{"compound": "D024 TiPt3", "space_group": "P6_3/mmc", "system": "Ge substituting for Ti (GeTi) (site 2 of 2), substituted fraction x = 1/12", "method": "HSE", "density of states within about 0.4 eV of the Fermi level [states/eV per atom]": 0.252}
{"compound": "CrPd6Zn", "space_group": "Pmmm", "system": "Au substituting for Pd (next to 2 Cr, 8 Pd and 2 Zn), 1 in 24", "method": "HSE", "density of states within about 0.4 eV of the Fermi level [states/eV per atom]": 0.533, "spin polarisation near the Fermi level [%]": -23.82, "net spin moment of the cell [μB]": 2.49, "largest spin moment on one atom [μB]": 3.664}
{"compound": "ordered Ta0.25Nb0.75Mo", "space_group": "Pmmm", "system": "neutral antisite Mo on the Nb sublattice (MoNb) (site 1 of 2), 32 atoms per supercell", "method": "r2SCAN+rVV10", "density of states within about 0.4 eV of the Fermi level [states/eV per atom]": 0.643}
{"compound": "Nb3W3Mo", "space_group": "Cm", "method": "GGA-PBEsol", "density of states within about 0.4 eV of the Fermi level [states/eV per atom]": 0.600}
{"compound": "LaPt4CuGa2", "space_group": "R-3m", "system": "Zn substituting for Ga (ZnGa), substituted fraction x = 1/8", "method": "GGA-PBEsol", "density of states within about 0.4 eV of the Fermi level [states/eV per atom]": 0.430}
{"compound": "Fe2Pt4Ni5", "space_group": "C2/m", "system": "neutral Pt vacancy defect (VPt) (next to 1 Fe, 7 Ni and 4 Pt), 33 atoms per supercell", "method": "r²SCAN", "density of states within about 0.4 eV of the Fermi level [states/eV per atom]": 0.778, "spin polarisation near the Fermi level [%]": -57.94, "net spin moment of the cell [μB]": 34.67, "largest spin moment on one atom [μB]": 3.363}
{"compound": "Mg2AuAg", "space_group": "Fm-3m", "system": "Ca substituting for Mg (CaMg), substituted fraction x = 1/16", "method": "r2SCAN+SOC", "density of states within about 0.4 eV of the Fermi level [states/eV per atom]": 0.282}
{"compound": "ordered CaMg0.5Zn1.5", "space_group": "P6_3/mmc", "system": "Cu substituting for Mg (CuMg), substituted fraction x = 1/6", "method": "r²SCAN", "density of states within about 0.4 eV of the Fermi level [states/eV per atom]": 0.502}
{"compound": "La2Pt3Al4Sn", "space_group": "P-4m2", "system": "neutral antisite Al on the Pt sublattice (AlPt) (4-fold site), 30 atoms per supercell", "method": "rev-vdW-DF2", "density of states within about 0.4 eV of the Fermi level [states/eV per atom]": 0.537}
{"compound": "Sr3CaHf4Sb8", "space_group": "R-3m", "method": "LDA", "density of states within about 0.4 eV of the Fermi level [states/eV per atom]": 0.260}
{"compound": "CaZnF5", "space_group": "C2/c", "system": "Al substituting for Zn (AlZn), substituted fraction x = 1/4", "method": "r²SCAN", "density of states within about 0.4 eV of the Fermi level [states/eV per atom]": 0.544}
{"compound": "Ta3NbCo12", "space_group": "P-6m2", "system": "neutral Ta vacancy (site 1 of 2), 48-atom cell", "method": "OFR2", "density of states within about 0.4 eV of the Fermi level [states/eV per atom]": 0.936, "spin polarisation near the Fermi level [%]": -43.60, "net spin moment of the cell [μB]": 27.01, "largest spin moment on one atom [μB]": 1.289}
{"compound": "4H-Ag", "space_group": "P6_3/mmc", "system": "Bi at a substitutional site (BiAg) (site 1 of 2), substituted fraction x = 1/48", "method": "r2SCAN+SOC", "density of states within about 0.4 eV of the Fermi level [states/eV per atom]": 0.258}
{"compound": "Zr5Ru", "space_group": "P4/mmm", "method": "HSE", "density of states within about 0.4 eV of the Fermi level [states/eV per atom]": 0.859}
{"compound": "V5Al", "space_group": "C2/m", "system": "Ti substituting for vanadium (Ti_{V}) (site 2 of 3), substituted fraction x = 1/20", "method": "r²SCAN", "density of states within about 0.4 eV of the Fermi level [states/eV per atom]": 1.017}
{"compound": "Zr3Ge2", "space_group": "P4/mbm", "method": "SCAN", "density of states within about 0.4 eV of the Fermi level [states/eV per atom]": 0.694}